Calculated properties

niobium telluride Nb$_{3}$Te$_{2}$ in #139 by PBEsol + SOC => room-temperature resistivity 30 μΩ·cm
Ge$_{5}$As$_{2}$Te$_{8}$ in #164 by r2SCAN+rVV10 (remark: has imaginary modes; may be too low, without LO-TO splitting) => max. phonon frequency 188 1/cm
TlCuHfS3 in Cmcm by DFT (r2SCAN) => atomic volume 21 Å3/atom
zinc gold gallium telluride Zn$_{2}$AuGaTe$_{4}$ in #121 by r2SCAN+rVV10 => average on-site force constant of Zn 84 N/m, average on-site force constant of Au 56 N/m, average on-site force constant of Ga 128 N/m, average on-site force constant of Te 130 N/m